r²SCAN predicts that the (110) face of Cs2GeBr6 (#225) (15.1 Å thick) has a VBM depth below vacuum of 6.65 eV.

GAM predicts that the (010) face of Cd2Pb2S3Te (#8) (10.2 Å thick) has a VBM depth below vacuum of 4.78 eV.